formula & symmetry & experiment & functional & remark & enthalpy of formation [eV atom⁻¹] \\
\hline
YNi2Ga & No. 166 & - & TPSS & - & -0.53 \\
alpha-Ge3N4 & - & Ge3N4 (phase not stated): formation enthalpy = -65.3 kJ/mol (298 K) & GGA-PBEsol & doubtful: two programs disagree under PBEsol & -0.16 \\
AgHg2InSe3S & No. 8 & - & TPSS & doubtful: it includes the strain energy of another functional's geometry & -0.24 \\
NaZnCdGaO4 & I-4 & - & MACE-MPA-0 (machine-learned potential) & - & -1.67 \\
Ag2SnSb & No. 160 & - & MS1 & doubtful: it includes the strain energy of another functional's geometry & 0.05 \\
Na2YBiTe2Se2 & No. 10 & - & LDA & doubtful: it includes the strain energy of another functional's geometry & -1.04 \\
LaPdAs & No. 194 & - & GGA-PBEsol & - & -1.26 \\
Ag2CdZrTe4 & No. 121 & - & revTPSS & doubtful: it includes the strain energy of another functional's geometry & -0.25 \\
LiTiRhPb & No. 216 & - & MS2 & - & -0.47 \\
Hg5S2SeTe2 & No. 12 & - & r2SCAN-L & doubtful: it includes the strain energy of another functional's geometry & -0.03 \\
Sr6SnPbNF & No. 216 & - & LDA & doubtful: it includes the strain energy of another functional's geometry & -1.32 \\
La2PdCuGe2 & No. 187 & - & LDA & - & -0.80 \\
WMnNiAl & No. 216 & - & MACE-MPA-0 (machine-learned potential) & - & -0.15 \\
KTlGeCl5Br & Imm2 & - & rev-vdW-DF2 & - & -1.29 \\
MgAgZn2 & No. 139 & - & HSE & - & -0.08 \\
HgSnBiP & No. 24 & - & GGA-PBEsol & - & 0.12 \\